First-principles data

[r²SCAN+rVV10] slab model of the tetragonal Hf0.5Zr0.5O2 (001) surface (P42/nmc, free-standing, 8 cation layers), indexed on a 3.6 × 3.6 × 5.2 Å cell, Hf and Zr in alternate planes, with 2 × (O replaced by 2 F) on each face per 26 Å² cell (remark: not checked against measurements; it may have no barrier to the lower form; only metastable): effective coordination number in cation layer 1, counted from the surface with the higher vacuum level = 6.5, effective coordination number in cation layer 2, counted from the surface with the higher vacuum level = 6.9, effective coordination number in cation layer 3, counted from the surface with the higher vacuum level = 7.0, effective coordination number in cation layer 4, counted from the surface with the higher vacuum level = 7.0, effective coordination number in cation layer 5, counted from the surface with the higher vacuum level = 7.0, effective coordination number in cation layer 6, counted from the surface with the higher vacuum level = 7.0